orthorhombic B4O7Pb in Pmn21, No. 31 by r²SCAN -> ΔE_hull 0.0 meV/atom, cohesive energy of the solid 6.38 eV per atom, ρ_calc 5.85 g/cm3, energy of formation including the spin-orbit interaction -2.394 eV per atom [experiment: density = 5.85 g/cm³, formation enthalpy = -683 kcal/mol (polycrystal, 298 K, solution calorimetry)]
rhombohedral Gd2O3 in R-3c, No. 167, at 600 K by r²SCAN -> cutoff frequency for 50% of the phonon heat transport 51 cm⁻¹, cutoff frequency for 90% of the phonon heat transport 143 cm⁻¹